Calculated properties

| formula | case | functional | remark | impurity segregation energy with respect to a substitutional lattice site in bulk NiSi<sub>2</sub> (negative if bound) [eV] |
|---|---|---|---|---|
| Ni substituting for Si at the Σ5 (310)[001] symmetric tilt grain boundary in fluorite NiSi<sub>2</sub> | one antisite atom per 0.92 nm², at an Si site 2.1 Å from the boundary plane | DFT-r2SCAN | not checked against measurements | 0.26 |
| Cl substituting for Ni at the coincidence interface of Si-terminated NiSi2(111) with Ti-terminated TiN(111) | substituting on the most open Ni site, one solute atom per 0.88 nm², matched at 7:12 surface cells, rotated by 10.9°, TiN strained by -2.8% and -2.8% | DFT-r2SCAN | not checked against measurements; an idealized interface, with no sites tried inside the TiN; the solute relaxes over 1 Å off that site | -3.08 |